Calculated properties

Ru(0001) surface with a monolayer of hydrogen adsorbed at fcc hollow sites, C atom (in C6H19N2Si, which has no bond to the surface; bonded to 3 H and N; C-N 1.49 Å; one of 3 alike) of reacted SiMe2(NMe2)2 (turned into C6H19N2Si (with H from the slab, with no bond to the surface)), at a coverage of 0.99/nm² / r2SCAN ΔSCF on r2SCAN+rVV10 geometries (remark: not checked against measurements; other products may be lower) / initial-state part of the C 1s shift (relative to C bonded to 3 H and N in gaseous SiMe2(NMe2)2, after adding the adsorbate-free surface's work function): 2.93 eV
hydroxylated α-Al2O3(0001), with 15.3 bridging OH per nm², Al atom (bonded to C, and to 2 O of the surface) of intact adsorbed AlMe, coverage 0.73 per nm² / r2SCAN ΔSCF on r2SCAN+rVV10 geometries (remark: its lab check passed, but had no case like this; its calibration, in a metal, may not carry over; at best metastable, as a reacted form is lower; a bond of the surface opens) / core-level Al 2p3/2 binding energy (from the vacuum level of the adsorbate-free surface, calibrated to one measured line): 76.05 eV
hafnium(IV) oxide (Pca21, No. 29), B hopping between interstitial positions, path: the lowest for long-range travel along one line, charge -1 / GGA-PBEsol (remark: not checked against measurements) / migration barrier: 1.51 eV
one aluminum atom on an unsupported 1T-phase ZrS2 monolayer with one sulfur vacancy on the upper side, deposited from above, final relaxed position / r2SCAN+rVV10 (remark: the spin state depends on the k-mesh) / Hirshfeld moment of Al: 0.41 μB / net spin moment: 1 μB